MACE-MPA-0 (machine-learned potential) predicts that neutral Cu on the Zn site (Cu_Zn) (next to 4 Ir and 8 Zn) in tetragonal Ir2CuZn5 intermetallic (I4/mmm) (32-atom cell, μ_i = μ_i(pure element)) has an E_f of -0.02 eV. GGA-PBEsol gives a neutral Mg-on-Zn antisite in MgCd2ZnSe4 (P-42m) (32-atom cell, from the pure elements) an E_f of -1.14 eV.